First-principles data

Q: What does RS-DDH give for BiMoN₃ (Ama2)?
A: The calculated direct band gap is 1.727 eV.

Q: What does r²SCAN give for AlGaNSb (Pmc2₁)?
A: The density of states within about 0.4 eV of the Fermi energy is 0.178 states/eV per atom.

Q: What does HSE06 give for Hf₄MoTi (Amm2) (pressure: 2 GPa)?
A: The density of states within about 0.2 eV of the Fermi energy is 0.743 states/eV per atom.

Q: What does HSE06 give for AlLiScSn (Pmmm)?
A: The density of states within about 0.2 eV of the Fermi energy is 0.223 states/eV per atom, the mean magnitude of the group velocity on the Fermi surface is 8.170 10⁵ m/s, the polycrystalline shear modulus in the Voigt-Reuss-Hill approximation is 54.94 GPa, the E_Hill is 129.1 GPa, the polycrystalline Poisson's ratio ν (Hill average) is 0.175 and the longitudinal acoustic velocity (polycrystalline average) is 5.685 km s⁻¹.

Task: estimate the DD-r²SCANH result for alpha-CF4 (C2/c) (at 1 GPa).
Answer: calculated band gap 17.3 eV

Q: What does PET-OMAD-S (machine-learned potential) give for PbS (Amm2) (+0.5% biaxial strain parallel to (001)) (remark: doubtful: it relaxed to a cell whose proportions differ from the given one's by over 8%)?
A: The E_strained − E_unstrained is 0.124 meV atom⁻¹ and the mean biaxial stress (tension positive) is 0.135 GPa.

Task: estimate the HSE06 result for Co₃Fe₅ (Pmm2).
Answer: calculated band gap 0.0 eV

Task: estimate the PET-OMat-S (machine-learned potential) result for NiPdRh₄Ti₂ (Cmmm).
Answer: polycrystalline shear modulus in the Voigt-Reuss-Hill approximation 104.7 GPa, E_Hill 269.4 GPa, polycrystalline Poisson's ratio ν (Hill average) 0.286, longitudinal acoustic velocity (polycrystalline average) 5.917 km s⁻¹, speed of sound (shear waves, polycrystal) 3.239 km s⁻¹ and Θ_D (elastic) 446.3 K

Task: estimate the r²SCAN+D3(BJ) result for Ga₃InSe₂Te₂ (Cm) (uniaxial [010] strain of -3%).
Answer: average volume per atom 28 A^3/atom

Q: What does mBEEF give for Ba2IrPdO6 (Fm-3m)?
A: The density of states within about 0.2 eV of the Fermi energy is 1.351 states/eV per atom.

Q: What does PBEsol give for Ga4GeSb2Se (I-42m)?
A: The c44 is 38.53 GPa, the polycrystalline Poisson's ratio ν (Hill average) is 0.259, the longitudinal acoustic velocity (polycrystalline average) is 4.188 km s⁻¹, the speed of sound (shear waves, polycrystal) is 2.388 km s⁻¹ and the Θ_D (elastic) is 266.4 K.

Q: What does r²SCAN give for post-perovskite MgO₃Si (pressure: 1.5 GPa)?
A: The optical transition energy (median) is 14.52 eV.

Task: estimate the PBEsol result for AgCuHf₂K₂Se₆ (Amm2) (keeping the K₂CuAgHf₂S₆ lattice).
Answer: E_onset (α = 10 μm⁻¹) 1.754 eV, reflectance (589 nm) 38.30 %, refractive index at 589 nm 3.944, Im(ñ) at 589 nm 1.062, refractive index at 193 nm 1.936 and Im(ñ) at 193 nm 1.713

Task: estimate the HSE06 result for Cs2PbSi (Cmcm).
Answer: density of states within about 0.2 eV of the Fermi energy 0.494 states/eV per atom

Task: estimate the HSE06 result for MnCoLi2 (P4/mmm) (remark: doubtful).
Answer: average volume per atom 15 A^3/atom

Task: estimate the r²SCAN+D3(BJ) result for C₂₂H₂₄S₂ (P1̄) (pressure: 2 GPa).
Answer: calculated direct band gap 2.641 eV

Q: What does PET-OMat-S (machine-learned potential) give for Au₇Co (Fm3̄m) (remark: not the ground state)?
A: The lowest zone-center optical phonon frequency (negative if imaginary) is 37.85 1/cm.

Q: What does CHGNet 0.3.0 (machine-learned potential) give for BaFeP₂Pt (F222) (uniaxial [110] strain of -1.5%)?
A: The average volume per atom is 20 A^3/atom.

Q: What does PBEsol give for Ba₃Ge₂O₆Sr (P3̄m1)?
A: The calculated band gap is 2.2 eV.

Q: What does r²SCAN give for Al₂Ge₂Te₇ (C2/m) (remark: doubtful: it includes the strain energy of another functional's geometry)?
A: The E_form is 0.0 eV atom⁻¹.

Q: What does HISS give for Mo₅W₃ (Imm2)?
A: The density of states within about 0.2 eV of the Fermi energy is 0.360 states/eV per atom.

Task: estimate the vdW-DF-cx result for CaIrLa₂O₆ (R3̄) (keeping the CaLa₂CoO₆ lattice).
Answer: magnetic moment per atom 0.1 μB/atom

Q: What does optB88-vdW give for Al₁₁Ti₅ (P4mm) (+3.6% axial strain along [110] at fixed cross-section)?
A: The density of states within about 0.4 eV of the Fermi energy is 0.492 states/eV per atom.

Q: What does r²SCAN give for TaNbC2 (C2/m)?
A: The calculated band gap is 0.0 eV.